(010)-oriented orthorhombic zinc titanium nitride ZnTiN2 surface (space group Pna2_1, #33), 6.5-Å-thick slab
functional: r²SCAN+rVV10
theoretical band gap: 1.96 eV

hexagonal La3Pt2NiIn3 intermetallic (space group P-62m, #189), (10-10) slab, 13.1-Å-thick slab
functional: DFT (LDA)
theoretical band gap: 0.00 eV

(100)-oriented tetragonal cesium calcium iodide Cs2CaI4 surface (space group I4/mmm, #139), 6.0-Å-thick slab
functional: DFT (r2SCAN)
theoretical band gap: 4.63 eV

Hf2SiAsTe2 (space group P-4m2), sheet, 2 layers
functional: MVS
theoretical band gap: 0.00 eV